When ordered AlP0.5As0.5 (R3m) ([0001]–[1-100] shear strain: +1.2%) is calculated with BLYP, the strain energy per atom is 0.412 meV per atom and the shear stress τ is 0.478 GPa.

We ran MACE-MPA-0 (machine-learned potential) on manganese tin nitride (Mn3SnN) (R-3m) (+2.4% biaxial (0001) strain at constant perpendicular cell length) (remark: doubtful) and found that its strain energy per atom is 8.856 meV per atom and its average in-plane stress (σxx + σyy)/2 (tensile > 0) is 4.594 GPa.

We ran DFT-LDA on ReWS2Se2 (Pm) ((001) biaxial strain, ε = +4.5%) and found that its strain energy per atom is 39.30 meV per atom and its average in-plane stress (σxx + σyy)/2 (tensile > 0) is 7.565 GPa.

We ran rigid-ion Morse (force field) on cobalt metatitanate (R-3) ((10-10) biaxial strain, ε = -3%) and found that its strain energy per atom is 18.58 meV per atom and its average in-plane stress (σxx + σyy)/2 (tensile > 0) is -9.765 GPa.

When Zn2PCl (P3m1) ((0001) biaxial strain, ε = +0.75%) is calculated with PBE+D3(BJ), the strain energy per atom is 0.673 meV per atom and the average in-plane stress (σxx + σyy)/2 (tensile > 0) is 1.011 GPa.

We ran EAM (force field) on the Mg-Pt-Pd compound Mg2PtPd (Fm-3m) (+1% uniaxial strain parallel to [111]) and found that its strain energy per atom is 1.131 meV per atom and its uniaxial stress (+ tensile, − compressive) is 2.013 GPa.

When ZnI2O6 (P2_1) ((001) biaxial strain, ε = +0.75%) is calculated with PET-MAD-S 1.6 (machine-learned potential), the strain energy per atom is 0.326 meV per atom and the average in-plane stress (σxx + σyy)/2 (tensile > 0) is 0.467 GPa.

We ran GGA-PBE on HfTiSi2O8 (Pm) (-3% biaxial strain in the (001) plane, other dimensions held) (remark: doubtful) and found that its strain energy per atom is 31.89 meV per atom.

When tetragonal strontium magnesium tungstate (-3% biaxial (001) strain at constant perpendicular cell length) is calculated with PET-OMAD-S (machine-learned potential), the strain energy per atom is 23.26 meV per atom and the average in-plane stress (σxx + σyy)/2 (tensile > 0) is -10.93 GPa.

When lanthanum yttrium oxide (P3m1) ((10-10) biaxial strain, ε = -0.5%) is calculated with GGA-PBEsol, the strain energy per atom is 0.291 meV per atom and the average in-plane stress (σxx + σyy)/2 (tensile > 0) is -0.532 GPa.

When GeSi2N4 (Cc) (-3% uniaxial strain along [001], other dimensions held) is calculated with MACE-MPA-0 (machine-learned potential), the strain energy per atom is 14.40 meV per atom and the uniaxial stress (+ tensile, − compressive) is -15.21 GPa.

We ran GGA-PBE on lead(IV) sulfide (I4/mcm) ((100) biaxial strain, ε = -0.5%) and found that its strain energy per atom is 0.213 meV per atom and its average in-plane stress (σxx + σyy)/2 (tensile > 0) is -0.279 GPa.

We ran MACE-MPA-0 (machine-learned potential) on the Ni-Cu compound NiCu9 (P-6m2) (+2% uniaxial strain parallel to [11-20]) and found that its strain energy per atom is 1.752 meV per atom and its uniaxial stress (+ tensile, − compressive) is 2.240 GPa.

When ZnCd2SSe2 (Cm) ((100) biaxial strain, ε = -2%) is calculated with GGA-PBEsol, the strain energy per atom is 4.892 meV per atom and the average in-plane stress (σxx + σyy)/2 (tensile > 0) is -1.516 GPa.

When ordered Mg0.75Zn0.25O (Cmmm) ([010] axis strained by -2.4%, remaining dimensions unchanged) is calculated with PET-OMat-S (machine-learned potential), the strain energy per atom is 4.782 meV per atom and the uniaxial stress (+ tensile, − compressive) is -6.892 GPa.

When Ga2NP (P3m1) (+3% biaxial strain in the (0001) plane) is calculated with WC (remark: doubtful: it includes the strain energy of another functional's geometry), the strain energy per atom is 27.45 meV per atom.

We ran rigid-ion Morse (force field) on SnGe2SiO8 (P-1) (+2% biaxial (001) strain at constant perpendicular cell length) and found that its strain energy per atom is 14.43 meV per atom and its average in-plane stress (σxx + σyy)/2 (tensile > 0) is 11.23 GPa.

When double perovskite IrCaBa2O6 (+0.8% uniaxial strain parallel to [001]) is calculated with PET-OMat-S (machine-learned potential) (remark: not the ground state), the strain energy per atom is 0.554 meV per atom and the uniaxial stress (+ tensile, − compressive) is 1.449 GPa.

We ran MACE-MPA-0 (machine-learned potential) on an isolated sheet of ordered W0.5Mo0.5Se2 (biaxial in-plane strain ε = +1%) and found that its strain energy per atom is 2.991 meV per atom and its average in-plane stress (tensile positive) is 1.462 N/m.

When W3V2C2N3 (Pm) ((001) biaxial strain, ε = +1.5%) is calculated with DFT-LDA (remark: doubtful), the strain energy per atom is 11.77 meV per atom.

When gallium(III) phosphide (R-3m) ((0001) biaxial strain, ε = +0.75%) is calculated with GFN1-xTB (tight binding), the strain energy per atom is 0.903 meV per atom and the average in-plane stress (σxx + σyy)/2 (tensile > 0) is 0.808 GPa.

We ran Stillinger-Weber (force field) on Zn7Se2Te5 (R3m) ((0001) biaxial strain, ε = -2.4%) and found that its strain energy per atom is 14.17 meV per atom and its average in-plane stress (σxx + σyy)/2 (tensile > 0) is -3.907 GPa.

We ran Tersoff (force field) on SiGe (Imm2) (-2.25% biaxial strain in the (100) plane) and found that its strain energy per atom is 13.54 meV per atom and its average in-plane stress (σxx + σyy)/2 (tensile > 0) is -4.652 GPa.

When an isolated sheet of GeSb2Se2Te2 (uniaxial ε = +1.5% along the shortest lattice translation) is calculated with DFT-LDA, the strain energy per atom is 1.232 meV per atom and the in-plane uniaxial stress (+ tensile, − compressive) is 1.312 N/m.